According to AM05, a neutral indium-on-iridium antisite defect in IrInO4 (P2/c) (24-site supercell, all Δμ = 0 relative to the elemental phases) (remark: doubtful: it includes the strain energy of another functional's geometry) has a defect formation energy of -1.52 eV.

At the HSE06 level, the neutral carbon interstitial in Pd9AgSn2 (P4/mmm) (24-site supercell, all Δμ = 0 relative to the elemental phases) (remark: doubtful: it includes the strain energy of another functional's geometry) shows a defect formation energy of 1.20 eV.

According to rVV10, a neutral bromine vacancy (site 1 of 2) in CaIn2PbBr6 (R3) (30-site supercell, all Δμ = 0 relative to the elemental phases) (remark: doubtful: it includes the strain energy of another functional's geometry) has a defect formation energy of 3.41 eV.

According to BEEF-vdW, a neutral Al vacancy (13-fold site) in CoAl3 (Cmcm) (24-atom cell, Co-rich) (remark: doubtful: it includes the strain energy of another functional's geometry) has a defect formation energy of 1.23 eV.

According to WC, a neutral titanium vacancy (6-fold site) in Ti3Nb3Si4 (Amm2) (30-site supercell, all Δμ = 0 relative to the elemental phases) (remark: doubtful: it includes the strain energy of another functional's geometry) has a defect formation energy of 3.94 eV.

At the HSE06 level, a neutral phosphorus vacancy (site 1 of 2) in Y4P3Se (I4/mmm) (32-site supercell, all Δμ = 0 relative to the elemental phases) (remark: doubtful: it includes the strain energy of another functional's geometry) shows a defect formation energy of 4.12 eV.

According to r2SCAN+D4, a neutral strontium-on-bismuth antisite defect in Sr3Bi2Se6 (R-3m) (33-site supercell, all Δμ = 0 relative to the elemental phases) (remark: doubtful: it includes the strain energy of another functional's geometry) has a defect formation energy of -2.85 eV.

At the PBEsol level, a neutral Mo-on-Ir antisite in Mo2Ir3Rh3 (P-6m2) (24-atom cell, from the pure elements) shows a defect formation energy of 0.21 eV.

According to rVV10, a neutral I-on-Mg antisite in Mg2VI6 (P-31m) (27-atom cell, from the pure elements) (remark: doubtful) has a defect formation energy of 4.06 eV.

According to r2SCAN+D3(BJ)-ATM, a neutral selenium vacancy (site 1 of 4) in SnPtSe4 (P-3m1) (48-site supercell, all Δμ = 0 relative to the elemental phases) (remark: doubtful: it includes the strain energy of another functional's geometry) has a defect formation energy of 2.15 eV.

At the r2SCAN level, a neutral gallium-on-arsenic antisite defect (site 3 of 3) in Ga4Al2As3Sb3 (P3m1) (36-site supercell, all Δμ = 0 relative to the elemental phases) (remark: doubtful) shows a defect formation energy of 2.55 eV.

According to PBEsol, a neutral scandium vacancy (4-fold site) in Sc5CuS8 (F-43m) (28-site supercell, all Δμ = 0 relative to the elemental phases) has a defect formation energy of 6.73 eV.

At the r2SCAN level, a neutral titanium vacancy in ferrous dititanate (P-1) (32-site supercell, all Δμ = 0 relative to the elemental phases) (remark: doubtful: two programs disagree under PBEsol) shows a defect formation energy of 6.28 eV.

According to PET-OMat-S (machine-learned potential), a neutral nickel vacancy (site 1 of 2) in nickel (R-3m) (27-site supercell, all Δμ = 0 relative to the elemental phases) has a defect formation energy of 1.47 eV.

According to HSE06, a neutral platinum vacancy (next to 3 In and 3 Pt) in Ba2Pt4InSn (P-3m1) (32-site supercell, all Δμ = 0 relative to the elemental phases) (remark: doubtful: it includes the strain energy of another functional's geometry) has a defect formation energy of 0.97 eV.

According to PBEsol, a neutral sulfur vacancy (next to 1 Hg and 3 Zn) in CdHg2Zn3S6 (P3m1) (48-site supercell, all Δμ = 0 relative to the elemental phases) has a defect formation energy of 2.23 eV.

According to LDA, a neutral germanium-on-lithium antisite defect in Li2PbGeSe4 (I-42m) (32-site supercell, all Δμ = 0 relative to the elemental phases) (remark: doubtful: it includes the strain energy of another functional's geometry) has a defect formation energy of 2.93 eV.

According to r2SCAN+D3(BJ)-ATM, a neutral indium vacancy (12-fold site) in Pd5In6 (C2/m) (Pd-rich case, periodic cell with 33 atoms) has a defect formation energy of 0.48 eV.

At the MACE-MPA-0 (machine-learned potential) level, a neutral indium-on-phosphorus antisite defect (next to 1 Al, 2 Ga and 1 In) in In2GaAlP4 (Pc) (32-site supercell, all Δμ = 0 relative to the elemental phases) shows a defect formation energy of 1.73 eV.

At the LDA level, a neutral In-on-Ga antisite (site 4 of 5) in InGa5Al2P8 (Pm) (32-atom cell, from the pure elements) (remark: doubtful: it includes the strain energy of another functional's geometry) shows a defect formation energy of 0.38 eV.

According to optB88-vdW, a neutral B vacancy (site 1 of 3) in Al2B5N7 (Cm) (42-atom cell, from the pure elements) (remark: doubtful: it includes the strain energy of another functional's geometry) has a defect formation energy of 7.40 eV.

According to SevenNet-0 (machine-learned potential), a neutral Sr vacancy (11-fold site) in Sr6RhGa2 (P31m) (27-atom cell, from the pure elements) has a defect formation energy of 0.51 eV.

According to PET-MAD-S 1.6 (machine-learned potential), a neutral arsenic vacancy (7-fold site) in HfZrTiPd2Ni2As4 (Pm) (44-site supercell, all Δμ = 0 relative to the elemental phases) has a defect formation energy of 2.84 eV.

At the PBEsol level, a neutral Y-on-Fe antisite in Y2Fe3Al (P63/mmc) (36-atom cell, from the pure elements) shows a defect formation energy of 1.84 eV.

According to mBEEF, a neutral magnesium vacancy (8-fold site) in Mg4Y5Ag (P4/mmm) (40-site supercell, all Δμ = 0 relative to the elemental phases) (remark: doubtful: it includes the strain energy of another functional's geometry) has a defect formation energy of 1.76 eV.

At the r2SCAN level, a neutral rhodium-on-vanadium antisite defect in Sc2VRh5B2 (P4/mbm) (40-site supercell, all Δμ = 0 relative to the elemental phases) shows a defect formation energy of 1.25 eV.

At the PBEsol level, a neutral Mo vacancy (next to 2 Cr, 8 Ir and 2 Mo) in Mo2CrIr5 (Amm2) (32-atom cell, from the pure elements) shows a defect formation energy of 3.12 eV.

According to MACE-MPA-0 (machine-learned potential), a neutral tungsten vacancy (site 3 of 4) in TaW4MoN6 (P3m1) (48-site supercell, all Δμ = 0 relative to the elemental phases) has a defect formation energy of 0.79 eV.

According to PET-MAD-S 1.6 (machine-learned potential), a neutral zinc-on-gallium antisite defect in SrCa2Zn2Ga2 (R-3m) (28-site supercell, all Δμ = 0 relative to the elemental phases) has a defect formation energy of 0.73 eV.

According to PBEsol, the neutral boron interstitial in Pd2In (C2/m) (Pd-rich case, periodic cell with 36 atoms) has a defect formation energy of 0.86 eV.

According to LDA, a neutral vanadium-on-bromine antisite defect (next to 3 V) in a sheet of V2CdBr6 (27-site supercell, all Δμ = 0 relative to the elemental phases) (remark: not the ground state; doubtful: it includes the strain energy of another functional's geometry) has a defect formation energy of 5.82 eV.

At the r2SCAN level, a neutral nickel-on-manganese antisite defect (14-fold site) in Mn4Co5Ni (P4/mmm) (40-site supercell, all Δμ = 0 relative to the elemental phases) shows a defect formation energy of 0.49 eV.